quartz (SiO2) (P3221), Tc atom occupying a Si lattice site (Tc_Si), net magnetization 1 μB (q = +2), 2 μB (q = +1) / DD-r²SCAN (remark: such values missed their lab check) / relaxation energy in charge state +2, from the equilibrium geometry of charge state +1 1.24 eV / electron–phonon coupling strength (Huang–Rhys factor) in charge state +2, from the geometry of charge state +1 26 / accepting-mode phonon energy ħΩ for charge state +2, along the +2/+1 configuration coordinate 38 meV / relaxation energy in charge state +1, from the equilibrium geometry of charge state +2 1.34 eV / electron–phonon coupling strength (Huang–Rhys factor) in charge state +1, from the geometry of charge state +2 26 / accepting-mode phonon energy ħΩ for charge state +1, along the +2/+1 configuration coordinate 42 meV
sapphire (Al2O3), Ag atom occupying an Al lattice site (Ag_Al), net magnetization 2 μB (q = 0), 1 μB (q = -1) / DD-r²SCAN (remark: such values missed their lab check) / relaxation energy in charge state 0, from the equilibrium geometry of charge state -1 1.22 eV / electron–phonon coupling strength (Huang–Rhys factor) in charge state 0, from the geometry of charge state -1 21 / accepting-mode phonon energy ħΩ for charge state 0, along the 0/-1 configuration coordinate 47 meV / relaxation energy in charge state -1, from the equilibrium geometry of charge state 0 1.30 eV / electron–phonon coupling strength (Huang–Rhys factor) in charge state -1, from the geometry of charge state 0 23 / accepting-mode phonon energy ħΩ for charge state -1, along the 0/-1 configuration coordinate 46 meV
wurtzite AlN, C–vacancy complex (C_N–V_Al), spin-polarized, total moment 0 μB at charge state 0 and 1 μB at charge state -1, not the lowest-energy structure but a metastable one at charge state 0 / HISS (remark: one charge is never the lowest (negative U); the same atoms are lower as another defect; a lower electronic state was found; such values missed their lab check) / relaxation energy in charge state 0, from the equilibrium geometry of charge state -1 0.48 eV / electron–phonon coupling strength (Huang–Rhys factor) in charge state 0, from the geometry of charge state -1 8.0 / accepting-mode phonon energy ħΩ for charge state 0, along the 0/-1 configuration coordinate 45 meV / relaxation energy in charge state -1, from the equilibrium geometry of charge state 0 0.66 eV / electron–phonon coupling strength (Huang–Rhys factor) in charge state -1, from the geometry of charge state 0 9.4 / accepting-mode phonon energy ħΩ for charge state -1, along the 0/-1 configuration coordinate 61 meV
Si-I, C–Cl complex (C_Si–Cl_i), net magnetization 0 μB (q = +1), 1 μB (q = 0) / HSE06 (remark: such values missed their lab check) / relaxation energy in charge state +1, from the equilibrium geometry of charge state 0 0.21 eV / electron–phonon coupling strength (Huang–Rhys factor) in charge state +1, from the geometry of charge state 0 7.7 / accepting-mode phonon energy ħΩ for charge state +1, along the +1/0 configuration coordinate 27 meV / accepting-mode phonon energy ħΩ for charge state 0, along the +1/0 configuration coordinate 22 meV / PL FWHM (0 K, hole capture, initial charge 0) 0.18 eV
β-Si3N4 (P63/m), Ge–P complex (Ge_Si–P_Si), spin-polarized, total moment 0 μB at charge state -1 and 1 μB at charge state -2, not the lowest-energy structure but a metastable one at charge state -2 / HISS (remark: it has rearranged away from the named sites; one charge is never the lowest (negative U); from an extrapolated curve; such values missed their lab check) / relaxation energy in charge state -2, from the equilibrium geometry of charge state -1 1.33 eV / electron–phonon coupling strength (Huang–Rhys factor) in charge state -2, from the geometry of charge state -1 29
HfZrO4 (Pc), Ga on Hf's site next to a vacancy of O, on the O site with 2 Hf + 1 Zr neighbours at a mean 2.11 Å, net spin 1 μB at charge 0 and 0 μB at charge -1 / HISS (remark: one charge is never the lowest (negative U); such values missed their lab check) / relaxation energy in charge state 0, from the equilibrium geometry of charge state -1 1.86 eV / relaxation energy in charge state -1, from the equilibrium geometry of charge state 0 1.70 eV
4H-SiC, Mg–Ti complex (Mg_Si–Ti_Si), both defects at cubic (k) sites of the Si sublattice, net magnetic moment 2 μB when the charge is 0 and 1 μB when it is -1 / HSE06 (remark: the spin is unsure; such values missed their lab check) / relaxation energy in charge state 0, from the equilibrium geometry of charge state -1 0.29 eV / electron–phonon coupling strength (Huang–Rhys factor) in charge state 0, from the geometry of charge state -1 4.2 / accepting-mode phonon energy ħΩ for charge state 0, along the 0/-1 configuration coordinate 58 meV / relaxation energy in charge state -1, from the equilibrium geometry of charge state 0 0.31 eV / electron–phonon coupling strength (Huang–Rhys factor) in charge state -1, from the geometry of charge state 0 4.2 / accepting-mode phonon energy ħΩ for charge state -1, along the 0/-1 configuration coordinate 64 meV
monoclinic HfO2 (P21/c), interstitial W, net spin 0 μB at charge +2 and 1 μB at charge +1 / HSE06 (remark: such values missed their lab check) / relaxation energy in charge state +2, from the equilibrium geometry of charge state +1 1.27 eV / electron–phonon coupling strength (Huang–Rhys factor) in charge state +2, from the geometry of charge state +1 48 / accepting-mode phonon energy ħΩ for charge state +2, along the +2/+1 configuration coordinate 22 meV / relaxation energy in charge state +1, from the equilibrium geometry of charge state +2 1.41 eV / electron–phonon coupling strength (Huang–Rhys factor) in charge state +1, from the geometry of charge state +2 66 / accepting-mode phonon energy ħΩ for charge state +1, along the +2/+1 configuration coordinate 18 meV